First-principles data

formula  case  functional  remark  ⁷¹Ga C_Q [MHz]  quadrupole asymmetry parameter η
glassy InGaZnO4  Ga atom (bonded to 4 O; 3.74 Å from the defect) at an O vacancy (charge 0; the missing O was bonded to 3 In and 1 Zn; nearest metals In at 1.7 Å, Zn at 1.7 Å, In at 2.3 Å, In at 2.6 Å and Ga at 3.6 Å)  DFT-r2SCAN  such values missed their lab check; a learned potential made the glass; the sign means little, as η is near 1  9.2  0.97